1. AlB2-type niobium diboride (P6/mmm, #191), +2.4% equibiaxial strain in (0001): r2SCAN meta-GGA density of states within about 0.2 eV of the Fermi level 0.305 states/eV per atom, mean Fermi velocity 8.671 10⁵ m/s, energy relative to the unstrained cell 18.15 meV/atom, mean in-plane stress, positive in tension 13.26 GPa
2. fcc Sb (Fm-3m): DFT (PBE) density of states within about 0.2 eV of the Fermi level 0.721 states/eV per atom